Task: estimate the r2SCAN+rVV10 result for the reaction As-As + HF → As-F + H-As of one molecule with one As-As bond in amorphous As₂Se₃ network (at one 2.55 Å bond picked for a low transition state, with the attacked As bonded to 2 Se and 1 As, and the leaving As to 2 Se and 1 As at angles of 101° and 103° to the bond, before the molecule comes) (remark: a learned potential made the glass).
Answer: Bader charge on the attacked As atom 0.38 e and net atomic charge of the leaving As from Bader analysis 0.30 e